Simulation summary

Crystal & Space group & Functional & Remark & net magnetization [μB per atom] \\
\hline
Ca3Fe12Ti16GeO48 & Cm, no. 8 & r2SCAN+U & the magnetic order is undecided & 0.60 \\